Calculated properties

## trigonal SrLiNaSe2 (P3m1)
PET-MAD-S 1.6 (machine-learned potential) results
energy of mixing from Li2SrSe2 and Na2SrSe2 in the P-3m1 structure: 27.64 meV/atom